Simulation summary

Q: What does r2SCAN+rVV10 give for a freestanding (001)-oriented monoclinic ZrO2 (P21/c) thin film with a thickness of 6 cation layers (1 Si_Zr in a bare 2×1 cell of 54 Å², dopants in the first cation layer) (remark: not checked against measurements)?
A: The E_sol (α-cristobalite in, m-ZrO2 out) is -0.764 eV per Si and the E_vac offset change vs. undoped film (dopant-side face − far face) is -0.24 eV.